Calculated properties

Formula & Symmetry & Case & Functional & Result \\
\hline
W$_{3}$B$_{2}$ & P4/mbm & - & r²SCAN & equilibrium crystal shape (ECS) elongation 1; flatness of the equilibrium crystal shape 1.06; area-weighted mean surface energy from the Wulff construction 2.95 J/m²; formation energy at a particle size of 5 nm -0.011 eV/atom; Wadell sphericity of the Wulff polyhedron 0.95 \\
Al$_{7}$GaN$_{8}$ & Cm & point defect Co$_\text{Al}$ & r2SCAN, against HSE06's band edges & donor ionisation energy (E$_{C}$ − E$_{D}$) 4.08 eV; E$_{A}$ − E$_{V}$ 2.46 eV; energy separation between the deepest defect level and the nearest band edge 2.46 eV; photon energy ħω_max at the maximum of the defect emission band 2.22 eV; defect capture barrier E$_{b}$ (classical) 2.26 eV \\